At the rev-vdW-DF2 level, the band of the C-C stretch of CH3 bonded to C (mixed with the rock of CH3 bonded to C; 2 modes per cell) at the reacting site after the step O-H* + Mo(NtBu)2(NMe2)2 → O-Mo(NtBu)2(NMe2)* + HNMe2 on hydroxylated α-cristobalite SiO₂(101) (single silanols, 4.9 OH/nm²) (slab model with a cell area of 1.6 nm²) (remark: such values missed their lab check in r2SCAN+rVV10; the product may have lower forms) shows a harmonic wavenumber (intensity-weighted mean) of 791 cm-1.
According to RPBE at r²SCAN's lattice, a Si–vacancy defect pair (Si_{C}–V_{C}) in 4H-carborundum (4H polytype, charge +2, C1 symmetry, local vibrational mode: the 2nd highest of 2, in a phonon gap) (remark: its lab check passed, but had no case like this) has a harmonic wavenumber of 634 cm-1.
At the rev-vdW-DF2 level, the band of the symmetric B-H stretch of BH2 bonded to two Ge (one mode per cell) at the reacting site after the step BH3(g) + H* → BH2* + H2(g) (at a surface Ge atom next to Ge) on H-covered Si(001)-2×1 (2.4 nm² cell) (remark: the product may have lower forms) shows a harmonic wavenumber of 2447 cm-1.
According to HSE06 at r²SCAN's lattice, a C–O defect pair (C_{Si}–O_{N}) in β-trisilicon tetranitride [P6₃/m, hexagonal] (charge +1, Cs symmetry, local vibrational mode: the 2nd highest of 3) has a harmonic wavenumber of 1238 cm-1.
At the HSE06 at r²SCAN's lattice level, a C–Lu defect pair (C_{O}–Lu_{Hf}) in m-hafnium(IV) oxide (charge 0, at a 3-fold site of O, C1 symmetry, local vibrational mode: the only one) (remark: its lab check passed, but had no case like this) shows a harmonic wavenumber of 913 cm-1.
At the rev-vdW-DF2 level, the band of the rock of CH3 bonded to N (mixed with the rock of CH3 bonded to C; the highest in wavenumber of 3 such; 3 modes per cell) at the reacting site after the step N-H* + Hf(NEtMe)4 → N-Hf(NEtMe)3* + HNEtMe on AlN(10-10) with all Al on-top sites singly occupied by NH₂ and all N on-top sites by H (slab model with a cell area of 0.9 nm²) (remark: the product may have lower forms) shows a harmonic wavenumber (intensity-weighted mean) of 1196 cm-1.
At the ωB97X-D3(BJ) level, gaseous AlF2I (name: difluoroiodoaluminium) shows a harmonic wavenumber (mode 1 of 6 in ascending order) of 149 cm-1, a harmonic wavenumber (mode 2 of 6 in ascending order) of 199 cm-1, a harmonic wavenumber (mode 3 of 6 in ascending order) of 244 cm-1, a harmonic wavenumber (mode 4 of 6 in ascending order) of 377 cm-1, a harmonic wavenumber (mode 5 of 6 in ascending order) of 808 cm-1 and a harmonic wavenumber (mode 6 of 6 in ascending order) of 937 cm-1.
At the GGA-PBEsol level, C at an interstitial site in diamond-cubic germanium [Fd-3m, cubic] (at the measured lattice, charge 0, Cs symmetry, local vibrational mode: the 2nd highest of 3) (remark: the ground state's spin is unsure) shows a harmonic wavenumber (64-site cell, one k-point) of 769 cm-1.
According to ωB97X-D3(BJ), gaseous CHBr⁺ (doublet, cation of: bromomethylene) has a harmonic wavenumber (mode 1 of 3 in ascending order) of 835 cm-1, a harmonic wavenumber (mode 2 of 3 in ascending order) of 985 cm-1 and a harmonic wavenumber (mode 3 of 3 in ascending order) of 3135 cm-1.